Calculated properties

r2SCAN gives the neutral lithium interstitial (Li_i) in zinc-blende MgS (54-atom cell, Mg-rich) (remark: doubtful) a defect formation energy of 0.93 eV.
PBEsol gives Au3Rb2CsSb2 (R-3m) an E_f of -0.44 eV/atom.
r2SCAN predicts that the (100) facet of NiPt2 (I4/mmm) (8.1 Å film) has an average DOS within approximately ±0.2 eV of the Fermi level of 0.904 states/eV per atom, a spin polarization near the Fermi level of -37.71 % and a largest local spin magnetic moment μ_spin of 1.199 Bohr magnetons.
HSE06+D3(BJ) predicts that an isolated sheet of Bi4Sb2SeTe8 (Cm) (1 layer) (remark: doubtful) has an electron affinity (EA) of 4.38 eV.
r2SCAN predicts that a neutral lanthanum-on-bismuth antisite (La_Bi) (site 1 of 2) in AlBi2LaO6 (R3) (30-atom cell, from the pure elements) has a defect formation energy of -5.82 eV.
r2SCAN predicts that a gold dopant on a mercury site (Au_Hg) in RhHgF6 (R-3) (1 in 4) (remark: doubtful) has a calculated max. energy gap near EF of 1.270 eV and a calculated E_LUMO − E_HOMO of 0.000 eV.
HSE06 gives an isolated sheet of ordered HfS0.5Se1.5 an electron affinity (EA) of 4.84 eV.
Stillinger-Weber (force field) gives ZnHg2S3 (Cmc21) a cell volume per atom of 23.2 Å3/atom.
r²SCAN+SOC gives AlZn4Pt2Si (P-6m2) (remark: doubtful: it includes the strain energy of another functional's geometry) an E_f of -0.47 eV/atom.
LDA predicts that a neutral silver self-interstitial (Ag_i) in In2AgAuNi (P3m1) (30-atom cell) has an average DOS within approximately ±0.4 eV of the Fermi level of 0.501 states/eV per atom.
SOGGA gives the (111) facet of Pt3O4 (Pm-3n) (4.8 Å film) an E_vac − EF of 5.35 eV.
EAM (force field) gives the (010) surface of PtAg3 (C2/m) (5.7 Å film) a surface energy of 1.42 J m-2.
r2SCAN gives the (100) surface of Li2SrSnSe4 (I-42m) (10.5 Å film) an ionisation energy of 6.48 eV.
TM predicts that InRh4Hf3 (R-3m) has an average DOS within approximately ±0.4 eV of the Fermi level of 0.704 states/eV per atom.
PBEsol predicts that the (100) facet of HgTl2GeTe4 (I-42m) (12.5 Å film) has an electron affinity (EA) of 4.72 eV.
PBEsol predicts that Zn6PdSc2 (C2/m) has an E_f of -0.37 eV/atom.
PBEsol gives Co3Fe2Mn (Cmmm) an E_f of 0.07 eV/atom.
r2SCAN gives Fe3Co2Ni5 (P3m1) an average DOS within approximately ±0.4 eV of the Fermi level of 0.926 states/eV per atom, a spin polarization near the Fermi level of -71.33 % and a largest local spin magnetic moment μ_spin of 2.772 Bohr magnetons.
HISS+SOC predicts that TaLa2LiO6 (R-3) (remark: doubtful) has an electron effective mass of 1.60 m_0.
TASK gives the (11-20) facet of RbBrF6 (R-3m) (3.9 Å film) an ionisation energy of 8.15 eV.
LDA predicts that the (11-20) surface of AuCu2InSn4 (P-3m1) (10.8 Å film) has an E_vac − EF of 4.42 eV.
PET-OMat-S (machine-learned potential) gives V2Nb2C3 (C2/m) a softest optical mode frequency at q = 0 (negative if unstable) of 178.2 cm⁻¹.
r2SCAN gives β-MoGe2 (I4/mmm) an average DOS within approximately ±0.4 eV of the Fermi level of 0.202 states/eV per atom.
PET-OMAD-S+D3(BJ) (machine-learned potential) gives Li2MgSiSTe3 (Cm) a compression modulus of 36 GPa.